{"compound": "Ca₃Hf₃MgO₁₂Zr(102) surface", "space_group": "P4₁", "method": "DFT (r2SCAN)", "surface energy γ [J/m²]": 1.55}